DFT results

Cd$_{4}$Hf$_{3}$Sc [I4/mmm, tetragonal] / DFT (r2SCAN) / calculated density: 10.17 g cm⁻³ / cohesive energy E$_{c}$: 3.46 eV/atom / DOS at E$_{F}$: 0.536 per eV per atom
TiNiSi-type OsNbSi / DFT (r2SCAN) / calculated density: 11.55 g cm⁻³ / E$_{hull}$ (compound itself excluded from the hull): -138 meV/atom / cohesive energy E$_{c}$: 7.04 eV/atom / DOS at E$_{F}$: 0.64 per eV per atom
InZrPd$_{2}$ [Fm$\bar{3}$m, cubic] / DFT-PBE / calculated density: 9.56 g cm⁻³ / E$_{hull}$ (compound itself excluded from the hull): -34 meV/atom / cohesive energy E$_{c}$: 4.68 eV/atom / DOS at E$_{F}$: 0.71 per eV per atom
SnS$_{2}$C$_{2}$N$_{2}$ [P$\bar{1}$, triclinic] / r²SCAN+rVV10 / calculated density: 2.86 g cm⁻³ / E$_{hull}$ (compound itself excluded from the hull): 360 meV/atom / cohesive energy E$_{c}$: 4.82 eV/atom